| compound | symmetry | system | method | remark | result |
|---|---|---|---|---|---|
| Li2Rb2SSe | P2_1/m, #11 | (4+4) SL | r²SCAN | - | theoretical density 3.273 g/cm3; mean nearest-neighbour distance 2.822 Å; a 7.398 Å; lattice constant b 4.503 Å; lattice parameter c 18.02 Å; lattice parameter β (conventional cell) 90.15 deg |
| Br6CsRbSn2 | P4/mmm, #123 | (2+2) SL | LDA | doubtful: the gap is so narrow that the bands may be inverted | m_h* (harmonic average over directions) 0.030 m₀ |
| InGaS2 | - | sheet, two layers, turned 180°, S over S | HSE06 | doubtful | EA 3.8 eV |
| Se3Sr4Te | Pm-3m, #221 | - | PET-OMat-S (machine-learned potential) | - | volume 33 A^3/atom |
| S4SnZr | Cmmm, #65 | - | PET-OMat-S (machine-learned potential) | - | volume 24 A^3/atom |
| TaWSi2C4 | P2221 | 2 + 2 superlattice | PBEsol | - | volume 12 A^3/atom |
| AgNaTe | P4/nmm, #129 | - | PBE | - | heat of formation -0.5 eV/atom |
| CsTaSe3 | P63mc | - | r²SCAN | - | volume 32 A^3/atom |